Computed values

Formula  Symmetry  System  Functional  Result
W5Ti3  R32  -  DFT (r2SCAN)  second-order elastic constant C33 271.8 GPa; second-order elastic constant C44 65.31 GPa; Poisson's ratio (Voigt–Reuss–Hill average) 0.408; isotropic aggregate VP 4.598 km/s; aggregate shear-wave velocity VS 1.812 km/s; θD from the mean sound velocity 241.8 K
tetragonal TiRu₂Ta₃  P4/mmm  -  DFT (PBEsol)  second-order elastic constant C33 293.2 GPa; second-order elastic constant C44 97.56 GPa; direction-averaged ωp 3.724 eV; intraband plasma frequency ωp (E ∥ ab) 4.101 eV; c-axis unscreened plasma energy 2.820 eV; direction-averaged ρλ 14.38 10⁻¹⁶ Ω m²
BaAlGeH  P3m1  -1% biaxial strain in the (0001) plane  DFT (PBEsol)  second-order elastic constant C33 66.57 GPa; second-order elastic constant C44 43.88 GPa; E_strained − E_unstrained 1.915 meV per atom; mean in-plane stress (negative in compression) -1.416 GPa; Poisson's ratio (Voigt–Reuss–Hill average) 0.201; isotropic aggregate VP 4.746 km/s
dolomite-type CdMgC2O6  R-3  -  DFT (PBEsol)  second-order elastic constant C33 121.3 GPa; second-order elastic constant C44 42.21 GPa; Poisson's ratio (Voigt–Reuss–Hill average) 0.304; isotropic aggregate VP 6.502 km/s; aggregate shear-wave velocity VS 3.453 km/s; θD from the mean sound velocity 528.0 K